[r2SCAN on r2SCAN+rVV10 geometries] Ru(0001) slab with H adatoms in threefold fcc sites at full monolayer coverage, Cl atom (bonded to P; one of 3 alike) of intact adsorbed PCl3, coverage 0.99 per nm²: Bader atomic charge q(Cl) in the electronic ground state = -0.54 e, atoms-in-molecules (AIM) charge on Cl with the core vacancy present and its charge counted = 0.03 e, extra electrons in the adsorbate's Bader volumes with the core hole relative to the ground state (overestimate of charge transfer) = 0.71
[DFT (r2SCAN)] hexagonal vanadium(III) nitride (space group P-6m2), Cl_i diffusion, at rest Cl takes a site of N and pushes that atom out, at the highest saddle for diffusion in three dimensions, Cl next to 3 N and 4 V: Cl Bader charge = -0.48 e, Cl Bader volume = 10.3 Å^3
[r2SCAN on r2SCAN+rVV10 geometries] hydroxylated hexagonal La2O3(0001) surface at a coverage of 10.0 OH nm⁻², Cl atom (bonded to La of the surface; accepting 4 H bonds from O; one of 2 alike) of reacted SiH2Cl2 (split into SiH2 (on O) and 2 × Cl (on La)), coverage 0.83 per nm² (remark: one of several forms of this termination; the surface is metastable, as it has a lower form; other products may be lower): Bader atomic charge q(Cl) in the electronic ground state = -0.75 e
[r2SCAN on r2SCAN+rVV10 geometries] hydroxylated wurtzite ZnO(0001) surface with 5.6 OH per nm² in bridge sites, Cl atom (bonded to Cl, and to O of the surface) of intact adsorbed Cl2, coverage 0.92 per nm² (remark: the slab has an unscreened polarization field; partly dissociated, with a bond stretched by over 18%; at best metastable, as a reacted form is lower; a bond of the surface opens): Bader atomic charge q(Cl) in the electronic ground state = 0.04 e
[r2SCAN on r2SCAN+rVV10 geometries] α-cristobalite SiO2(101) slab terminated by 2.4 Me3SiO and 2.4 OH groups per nm² of surface, Cl atom (in Cl2Si; bonded to Si; one of 2 alike) of reacted SiCl2 (turned into CH3Cl2Si (with CH3 from the slab, on Si)), coverage 0.61 per nm² (remark: one of several forms of this termination; other products may be lower): Bader atomic charge q(Cl) in the electronic ground state = -0.75 e, atoms-in-molecules (AIM) charge on Cl with the core vacancy present and its charge counted = -0.01 e, extra electrons in the adsorbate's Bader volumes with the core hole relative to the ground state (overestimate of charge transfer) = 0.43
[r2SCAN on r2SCAN+rVV10 geometries] uncovered (111) face of iridium, Cl atom (bonded to W) of intact adsorbed WCl5, coverage 0.98 per nm²: Bader atomic charge q(Cl) in the electronic ground state = -0.51 e
[r2SCAN on r2SCAN+rVV10 geometries] W(110) slab with a p(2×1) array of O adatoms in threefold-coordinated hollows (½ monolayer), Cl atom (bonded to 3 W of the surface) of the adsorbed product of the step TiCl4 → TiCl3* + Cl*, coverage 0.88 per nm² (remark: the product may have lower forms): Bader atomic charge q(Cl) in the electronic ground state = -0.55 e, atoms-in-molecules (AIM) charge on Cl with the core vacancy present and its charge counted = -0.04 e, extra electrons in the adsorbate's Bader volumes with the core hole relative to the ground state (overestimate of charge transfer) = 0.55
[r2SCAN on r2SCAN+rVV10 geometries] (001)-oriented monoclinic HfO2 after surface hydroxylation (7.6 × 10¹⁴ OH/cm² in bridging sites), Cl atom (bonded to Al, and to Hf of the surface) of intact adsorbed AlCl3, coverage 0.95 per nm² (remark: at best metastable, as a reacted form is lower): Bader atomic charge q(Cl) in the electronic ground state = -0.78 e, atoms-in-molecules (AIM) charge on Cl with the core vacancy present and its charge counted = 0.00 e, extra electrons in the adsorbate's Bader volumes with the core hole relative to the ground state (overestimate of charge transfer) = 0.14
[r2SCAN on r2SCAN+rVV10 geometries] uncovered (110) face of molybdenum, Cl atom (bonded to Si, and to Mo of the surface; one of 2 alike) of intact adsorbed SiMeCl3, coverage 0.89 per nm² (remark: at best metastable, as a reacted form is lower): Bader atomic charge q(Cl) in the electronic ground state = -0.78 e, atoms-in-molecules (AIM) charge on Cl with the core vacancy present and its charge counted = -0.17 e, extra electrons in the adsorbate's Bader volumes with the core hole relative to the ground state (overestimate of charge transfer) = 0.49
[r2SCAN on r2SCAN+rVV10 geometries] uncovered (111) face of platinum, Cl atom (in ClH2Si; bonded to Si, and to Pt of the surface) of the adsorbed product of the step SiH2Cl2 → SiH2Cl* + Cl*, coverage 0.94 per nm² (remark: the program warned about the relaxation's electronic state; the product may have lower forms): Bader atomic charge q(Cl) in the electronic ground state = -0.65 e, atoms-in-molecules (AIM) charge on Cl with the core vacancy present and its charge counted = -0.06 e, extra electrons in the adsorbate's Bader volumes with the core hole relative to the ground state (overestimate of charge transfer) = 0.55
[r2SCAN on r2SCAN+rVV10 geometries] AlN(10-10) with one NH2 adsorbed at each top-layer Al site and one H at each top-layer N site, Cl atom (bonded to Al; accepting 3 H bonds from N; one of 2 alike) of intact adsorbed AlCl3, coverage 1.08 per nm²: Bader atomic charge q(Cl) in the electronic ground state = -0.81 e, atoms-in-molecules (AIM) charge on Cl with the core vacancy present and its charge counted = -0.02 e, extra electrons in the adsorbate's Bader volumes with the core hole relative to the ground state (overestimate of charge transfer) = 0.16, initial-state ΔBE(Cl 2p3/2) range across like atoms (max − min) = 0.17 eV
[DFT (r2SCAN)] 2H-moly disulfide, Cl-P pair (Cl_S–P_S), 2H polytype, at the measured lattice, charge 0, atom: Cl with 3 Mo at 2.46 Å, part of the defect: ground-state q_Bader(Cl) = -0.51 e